Calculated properties

| Formula | Space group | System | Method | Remark | Result |
|---|---|---|---|---|---|
| Hf3ZrSe4Te4 | P3m1 | phosphorus incorporated on the tellurium sublattice (site 2 of 4), 1 in 12 | r2SCAN+D3(BJ) | - | lattice constant a 3.834 angstrom; c lattice constant 26.06 angstrom; average of the 3 shortest interatomic distances from the doping site 2.522 angstrom; ΔV/V (per-atom volumes) -0.913 % |
| Sc3AuAl2 | P4/mmm | - | PET-OMat-S (machine-learned potential) | without LO-TO splitting | top zone-centre optical mode 270 cm⁻¹ |